DFT results

[r²SCAN+rVV10] two parallel WSi2N4 layers sliding from AbBcBbA BcCaCcB to AbBcBbA CaAbAaC registry, compressive normal stress of 4 GPa across the layers, letters run bottom to top, capital letters denote anions (remark: not checked against measurements): lattice constant (fixed at the monolayer value) = 2.895 Å, change in the potential step ΔV = V(vacuum above) − V(vacuum below) = -485.6 mV, 2D ferroelectric polarization (half the magnitude of the out-of-plane dipole change per area on switching) = 2.150 pC/m, potential energy barrier for sliding one layer over the other = 26.23 meV per unit cell, sliding energy barrier per unit area = 3.614 meV/Å^2, maximum interfacial shear stress between the sliding layers = 1078 MPa